First-principles data

Within GGA-PBEsol, Zr4AuIn3 in P4/mmm is found to have a bulk elastic modulus of 112 GPa. A two-dimensional crystal of triclinic GaS2 in P-1, no. 2 (thickness 1 layer) was studied in r2SCAN+D3(BJ), where its formation energy from the elements equals -0.57 eV/atom. La4SbN2 in P21/m was studied in HSE, where its electronic density of states near the Fermi level (within about 0.4 eV) equals 0.470 states/eV per atom. orthorhombic Cd2MgSSe2 in Immm, no. 71 was studied in r²SCAN, where its cell volume per atom equals 21.4 Å^3/atom. Co2Ni3PtSi6 in Pm was studied in rSCAN (remark: doubtful: it includes the strain energy of another functional's geometry), where its formation energy from the elements equals -0.42 eV/atom. rhombohedral Zn3Ni2Pd2(10-11) in R-3m, no. 166 (7.0 Å thick film) was studied in r2SCAN+rVV10, where its electronic density of states near the Fermi level (within about 0.2 eV) equals 0.503 states/eV per atom. Within MACE-MPA-0 (machine-learned potential), monoclinic InYBi2O6 in Pc, no. 7 is found to have a bulk elastic modulus of 76 GPa. A neutral H vacancy in a sheet of VSe2H (48-atom cell) was studied in GGA-PBEsol, where its conduction band minimum below the vacuum level equals 5.19 eV. Within LDA, a gold atom occupying a copper lattice site in monoclinic CuAg2Co in Cm, no. 8 (substituted fraction x = 1/9) is found to have an electronic density of states near the Fermi level (within about 0.4 eV) of 0.766 states/eV per atom, a near-EF spin polarization of -61.31 %, a net magnetic moment of the simulation cell (spin only) of 14.92 μ_B and a highest spin magnetic moment among all atomic sites of 1.687 μ_B. Within LDA, BaIrGe in P213 is found to have an electronic density of states near the Fermi level (within about 0.4 eV) of 0.631 states/eV per atom. Within HSE, rhombohedral Au2MgCa(11-20) in R-3m, no. 166 (9.3 Å thick film) is found to have a workfunction of 3.66 eV. Within r²SCAN, a germanium atom occupying a gallium lattice site (site 3 of 3) in orthorhombic Al2Ga5As7 in Imm2, no. 44 (substituted fraction x = 1/10) is found to have a unit-cell edge length a of 4.034 Å, a b of 28.18 Å, a lattice parameter c of 5.677 Å, an average of the 4 shortest interatomic distances from the doping site of 2.518 Å and an atomic volume change ΔΩ/Ω0 of 1.131 %.